SevenNet-0+D3(BJ) (machine-learned potential) predicts that Zn3HgSe2Te2 [P3m1] (-1.5% uniaxial strain along [11-20]) has a volume of 26.8 Å³ per atom.
PET-MAD-S 1.6+D3(BJ) (machine-learned potential) predicts that Ga2LuYTe6 [Cm] has a formation energy of -0.99 eV per atom.